manganese monoxide (MnO) (space group I4̄m2, No. 119) (transition: Néel) was studied in HSE06 fit to orders, Monte Carlo (remark: from a model that lacks a coupling along its rows), where its Néel temperature by the fit to orders in HSE06 equals 230 K. Experiment gives MnO (rock-salt, Fm-3m) a Néel temperature of 116 K (neutron diffraction).
Within r²SCAN, the (10-14) surface of CaMgTe2 (space group R-3m) is found to have a surface energy of 0.30 J/m².
lead zirconium oxide (PbZr₃O₂) (space group C2/m, No. 12) was studied in r²SCAN, where its volume equals 17.0 Å³ per atom.
Within GGA-PBEsol, iron palladium selenide (FePd₂Se₂) (space group Ibam, No. 72) is found to have a magnetic moment of 0.00 μB per atom.
La₂CuSiN₄ (space group P1̄, No. 2) was studied in r²SCAN, where its volume equals 15.2 Å³ per atom.
RuSF₂ (space group P2₁/m, No. 11) was studied in r2SCAN+rVV10, where its volume equals 14.2 Å³ per atom.
Within r²SCAN, KV₂NSe₂ (space group P4/mmm, No. 123) is found to have a shear modulus of 37 GPa and a Young's modulus of 92 GPa.
gold vanadium chloride (AuVCl₆) (space group P1̄, No. 2) was studied in r2SCAN+U+rVV10, where its calculated band gap equals 1.16 eV.